Calculated properties

When C7H6O5 (space group P2_1/c) is calculated with r2SCAN+rVV10, the distance between the nearest hydrogen and oxygen atoms is 0.97 Å, the distance between the nearest carbon and hydrogen atoms is 1.08 Å, the distance between the nearest carbon and oxygen atoms is 1.25 Å and the minimum C–C interatomic distance is 1.38 Å.
When Cu2O(AsO4) (space group Pnnm) is calculated with r²SCAN, the distance between the nearest arsenic and oxygen atoms is 1.68 Å and the distance between the nearest copper and oxygen atoms is 1.85 Å.
We ran r²SCAN on AlGaRh (space group I4mm) and found that its distance between the nearest rhodium and aluminum atoms is 2.61 Å and its distance between the nearest rhodium and gallium atoms is 2.64 Å.
When Zn2TlLiO4 (space group I-42m) is calculated with r²SCAN, the distance between the nearest lithium and oxygen atoms is 1.98 Å, the distance between the nearest zinc and oxygen atoms is 1.98 Å and the distance between the nearest thallium and oxygen atoms is 2.16 Å.
We ran r2SCAN+rVV10 on Bi2Y3S (space group P-3m1) and found that its distance between the nearest yttrium and sulfur atoms is 2.87 Å and its distance between the nearest yttrium and bismuth atoms is 3.10 Å.
When Mn4Te3Se (space group P-6m2) is calculated with r²SCAN, the distance between the nearest manganese and selenium atoms is 2.78 Å and the distance between the nearest manganese and tellurium atoms is 2.88 Å.
When V9Ti4 (space group R-3m) is calculated with r²SCAN, the minimum V–V interatomic distance is 2.42 Å, the minimum Ti–Ti interatomic distance is 2.47 Å and the distance between the nearest titanium and vanadium atoms is 2.77 Å.
When HgAgRbBr5 (space group C2/c) is calculated with r2SCAN+rVV10, the distance between the nearest mercury and bromine atoms is 2.60 Å, the distance between the nearest silver and bromine atoms is 2.61 Å and the distance between the nearest rubidium and bromine atoms is 3.41 Å.